{"compound": "Hf3TiAs4", "space_group": "P3m1", "method": "PBEsol", "density of states within about 0.2 eV of the Fermi level [states/eV per atom]": 0.308, "shear modulus (Hill average) [GPa]": 72.78, "Young's modulus (Hill average) [GPa]": 184.8, "elastic constant C11 [GPa]": 191.6, "elastic constant C12 [GPa]": 93.72, "elastic constant C13 [GPa]": 105.0}
{"compound": "CuRhTi6", "space_group": "I4/mmm", "system": "(100) surface plane, 10.6 Å film", "method": "BEEF-vdW", "density of states within about 0.2 eV of the Fermi level [states/eV per atom]": 1.302}